Calculations on Sn substituting for Te in wurtzite CdTe (space group P63mc) (1 in 18) with PET-OMat-S+D3(BJ) (machine-learned potential) yield a substitutional energy of 2.40 eV.
With HSE, we obtain for a germanium-on-carbon substitution (site 3 of 3) in 6H-silicon carbide (space group P6_3mc, no. 186) (1 out of 24) (remark: doubtful: it includes the strain energy of another functional's geometry) a substitutional energy of 5.24 eV.
Calculations on an indium-on-silicon substitution (site 1 of 2) in C5 Mo2 Si2 Ti1 (space group P3m1, no. 156) (1 out of 8) with r2SCAN+D3(BJ)-ATM yield a substitutional energy of 2.47 eV.
Calculations on a tin-on-magnesium substitution in B1 Ir4 Mg2 Sc2 (space group I4/mmm, no. 139) (1 out of 8) with HSE yield a substitutional energy of 0.59 eV.